We ran r2SCAN on CoPt4 in R-3m and found that its average volume per atom is 14.6 Å^3/atom.
We ran r2SCAN on dinickel germanide in P-62m, no. 189 and found that its average volume per atom is 11.7 Å^3/atom.